DFT results

Formula, Space group, Case, Functional, Remark, Incompressibility [GPa], expt.
Sr2NbZrO6, #123, -, GGA-PBE, -, 162, -
antiperovskite La3InC, -, -, GGA-PBEsol, -, 63, -
ScAlN2, #123, -, PET-OMat-S (machine-learned potential), -, 209, -
BaSrZr2O6, #225, -, GGA-PBEsol, -, 164, -
elpasolite Cs2NaInF6, -, -, DFT-LDA, -, 54, -
InGaAl2Se6, #146, -, PET-MAD-S 1.6 (machine-learned potential), -, 76, -
HfNbP2, #164, P-3m1 order with 25% unlike pairs, PET-MAD-S 1.6 (machine-learned potential), -, 155, -
Sc2In3Ga3O12, #146, -, MACE-MPA-0 (machine-learned potential), -, 160, -
MgBe2As2, #164, -, PBEsol+D3, -, 69, -
metallic rhodium, #225, -, DFT-LDA, -, 321, "bulk modulus = 270.4 GPa (298 K, isothermal)"
α-MnS, Fm-3m, -, DFT-LDA, not the ground state; doubtful, 79, "bulk modulus = 81 GPa (alabandite, isothermal, static compression)"
L12 MnPt3, -, -, MACE-MPA-0 (machine-learned potential), -, 241, -